DFT results

MACE-MPA-0 (machine-learned potential) gives Au<sub>3</sub>Ag (Pmm2) a cell volume per atom of 18.0 Å³ per atom.
r2SCAN+D4 predicts that Zn6S5Te (Cm) has a ΔE<sub>f</sub> of -0.92 eV/atom.
PET-OMat-S (machine-learned potential) predicts that RuCuAl2 (R3m) has a ΔE<sub>f</sub> of -0.27 eV/atom.
LDA gives CaCdO2 (P4/mmm) a minimum optical phonon frequency ω<sub>min</sub> at the Γ point (imaginary modes negative) of 139.4 cm^-1.